{"formula": "tetragonal Au5GaSb", "sg": "P4/mmm", "xc": "PBEsol", "volume [Å³ per atom]": 19}
{"formula": "trigonal In4Ga2P3As3", "sg": "P3m1", "xc": "vdW-DF3-opt2", "formation energy [eV per atom]": -0.2}
{"formula": "tetragonal Cs2MgPbTe4", "sg": "I-42m", "xc": "PET-OMAD-S (machine-learned potential)", "lowest optical phonon at the zone centre (negative if imaginary) [cm⁻¹]": 29.59}
{"formula": "tetragonal SrSe3", "sg": "P-42_1m", "xc": "PBEsol", "bulk modulus [GPa]": 41}
{"formula": "rhombohedral Ba2AgAs", "sg": "R-3m", "xc": "PET-MAD-S 1.6 (machine-learned potential)", "bulk modulus [GPa]": 25}
{"formula": "CsCl-type cobalt monoaluminide", "case": "+3% equibiaxial strain in (111)", "experiment": "unstrained CoAl (Pm-3m): band gap = 0 eV (metallic, no gap)", "xc": "r²SCAN", "calculated band gap [eV]": 0.0}
{"formula": "cubic Zr3SnH", "sg": "Pm-3m", "xc": "PBEsol", "lowest optical phonon at the zone centre (negative if imaginary) [cm⁻¹]": 148.3}
{"formula": "rhombohedral zinc silicon nitride (ZnSiN2)", "sg": "R3m", "experiment": "ZnSiN2 (Pna21): refractive index = 2.18 (film, at 676.4 nm, in the basal plane, TM guided mode, assumed to be n_y)", "xc": "HLE16", "remark": "doubtful", "mean electronic relative permittivity": 4.762, "long-wavelength refractive index (mean over directions)": 2.182}
{"formula": "orthorhombic CoPt2Cu", "sg": "Pmmm", "xc": "EAM (force field)", "remark": "without LO-TO splitting", "highest zone-center phonon [cm⁻¹]": 243}
{"formula": "rhombohedral Sc4Al3N7", "sg": "R3m", "xc": "r²SCAN", "density [g/cm³]": 4.238, "mean distance to the nearest neighbour [Å]": 2.141, "lattice constant a [Å]": 3.054, "lattice constant c [Å]": 52.21, "mean distance from the Al site to its 6 nearest neighbours [Å]": 2.098}
{"formula": "tetragonal YLuPAsO8", "sg": "I-4m2", "xc": "PBEsol", "formation energy [eV per atom]": -2.8}
{"formula": "rhombohedral PtNi", "sg": "R-3m", "case": "+0.5% equibiaxial strain in (11-20)", "xc": "r²SCAN", "remark": "without LO-TO splitting", "highest zone-center phonon [cm⁻¹]": 226}